rock-salt scandium nitride (space group No. 225) was studied in DFT (PBEsol), where its density ρ equals 4.397 g/cc, its nearest-neighbor distance averaged over all atoms equals 2.233 Å, its length of lattice vector a equals 4.466 Å and its mean Sc-site bond distance (CN = 6) equals 2.233 Å. As measured, ScN (Fm-3m) has a density of 4.34 g/cm³ (NaCl type, 298 K) and a = 4.505 Å (NaCl type).

Within DFT (PBEsol), 3C-silicon carbide (+3% (001) biaxial strain) is found to have a density ρ of 3.099 g/cc, a nearest-neighbor distance averaged over all atoms of 1.912 Å, a shortest Si–neighbor distance in the first coordination shell of 1.912 Å, a largest Si–ligand distance in the first coordination shell of 1.912 Å and an out-of-plane strain ε⊥ for the (001) orientation of -2.197 %. Experiment gives unstrained SiC (3C, F-43m) a density of 3.2 g/cm³ (300 K).

Within RPBE, rhombohedral Mn2ZrTiO6 (space group No. 146) (+3.6% (0001) biaxial strain) (remark: not the ground state) is found to have a calculated electronic band gap of 0.47 eV.

Within revPBE, tetragonal Sr2ScS3F (space group No. 107) (external pressure of 4.5 GPa) (remark: doubtful) is found to have a hole effective mass (harmonic mean over directions) of 0.530 m0.

Within HSE06 hybrid DFT, HfTiO4 (space group Pmc21) (+0.75% biaxial strain in the (100) plane) is found to have a calculated minimum vertical band gap of 4.670 eV.

Within r2SCAN meta-GGA, Ti3PdSi4 (space group Pm) (+2% biaxial strain in the (001) plane) is found to have a mean atomic volume of 15.0 A^3/atom.

Within DFT (PBEsol), trigonal Zr4Al2CN (space group No. 164) is found to have a formation energy of -0.97 eV atom⁻¹.

Within EAM (force field), orthorhombic Ti4PtAl7 (space group No. 47) is found to have a modulus of rigidity (Hill average) of 24.96 GPa, a VRH Young's modulus of 67.06 GPa, a Poisson's ratio (Voigt–Reuss–Hill average) of 0.344, a polycrystalline longitudinal elastic wave velocity vl of 4.700 km/s, a transverse acoustic velocity vT in polycrystalline form of 2.295 km/s and a Debye temperature from elastic wave velocities of 299.6 K.

GeBi2Te4 (space group R3m) was studied in PET-MAD-S 1.6 (machine-learned potential) (remark: doubtful: it includes the strain energy of another functional's geometry), where its formation energy equals -0.20 eV atom⁻¹. Experiment gives GeBi2Te4 (R-3m) a formation enthalpy of -114 kJ/mol.

monoclinic Bi2Sb4Se2Te7 (space group No. 8) was studied in PET-MAD-S 1.6+D3(BJ) (machine-learned potential) (remark: without LO-TO splitting), where its ω_max(Γ) equals 181 cm⁻¹.

rhombohedral In2CoNiBi2 (space group No. 160) (+1.5% [0001] uniaxial strain) was studied in PET-OMat-S (machine-learned potential), where its energy relative to the unstrained structure equals 0.586 meV per atom and its uniaxial stress (tension positive) equals 0.563 GPa.

Within r2SCAN meta-GGA, titanium aluminum carbide 312 MAX phase (-3% (0001) biaxial strain) is found to have an energy relative to the unstrained structure of 32.51 meV per atom and a mean in-plane normal stress in the tension-positive convention of -14.26 GPa.

trigonal TlIn3N4 (space group No. 156) was studied in SevenNet-0 (machine-learned potential) (remark: without LO-TO splitting), where its ω_max(Γ) equals 528 cm⁻¹.

tetragonal ordered Cd0.5Zn0.5S (space group No. 115) (fixed CdZnSe2 cell) was studied in DFT (PBEsol), where its calculated electronic band gap equals 0.97 eV.

Within DFT (PBE), BaSnNb2O6 (space group P4/mmm) is found to have a DOS within ~0.2 eV of EF of 0.305 states/eV per atom.

Within DFT (PBEsol), orthorhombic Mo2Re (space group No. 69) is found to have a largest Mo–ligand distance in the first coordination shell of 2.707 Å.

Within PBE0@PBE, PtPdSe2S2 (space group P-1) is found to have a calculated electronic band gap of 1.69 eV.

orthorhombic ordered Zr0.5Ti0.5Si (space group No. 31) (-4.5% (001) biaxial strain) was studied in DFT (PBE), where its length of lattice vector a equals 3.560 Å, its unit-cell parameter b equals 6.467 Å, its lattice parameter c equals 5.318 Å, its density ρ equals 5.297 g/cc, its nearest-neighbor distance averaged over all atoms equals 2.475 Å and its shortest Si–neighbor distance in the first coordination shell equals 2.379 Å.

rhombohedral Li2OsFeN6 (space group No. 148) was studied in DFT-LDA, where its net magnetization equals 0.01 μB per atom.

tetragonal magnesium hafnate (space group No. 99) was studied in r2SCAN meta-GGA, where its density ρ equals 6.078 g/cc, its nearest-neighbor distance averaged over all atoms equals 2.008 Å, its length of lattice vector a equals 3.954 Å and its mean Hf-site bond distance (CN = 5) equals 2.020 Å.

monoclinic NiAuAg6In4 (space group No. 8) was studied in WC (remark: doubtful: it includes the strain energy of another functional's geometry), where its formation energy equals -0.06 eV atom⁻¹.

Within HSEsol, orthorhombic Mg3HgSe2Te2 (space group No. 47) is found to have a calculated electronic band gap of 0.00 eV.

Within HSE03, CdMg3STe3 (space group Pmm2) is found to have a calculated minimum vertical band gap of 2.059 eV.

hexagonal TiGe (space group No. 186) (fixed SnGe cell) was studied in r2SCAN meta-GGA (remark: without LO-TO splitting), where its ω_max(Γ) equals 218 cm⁻¹.